With DFT (r2SCAN), we obtain for a configurationally random alloy of Al$_{3.5}$Co$_{0.5}$C$_{3}$ (R$\bar{3}$m, #166) a ⟨d$_{NN}$(Al–C)⟩ of 2.05 angstrom and a ⟨d$_{NN}$(Co–C)⟩ of 2.05 angstrom.